{"formula": "4H-carborundum", "sg": "P6_3mc, hexagonal", "case": "Mn dopant on a Si site (MnSi), 4H polytype, charge -1, spin 2, on the quasi-cubic site of Si, about Cs symmetry, nucleus: Si with 4 C at 1.83 to 1.90 Å, 3.09 Å from the atom with the most spin, mean of 2 alike, the higher in isotropic coupling's size of 2 such", "xc": "r²SCAN on HSE06 geometries", "spin-up minus spin-down electron count in the atom's Voronoi cell [electrons]": 0.025}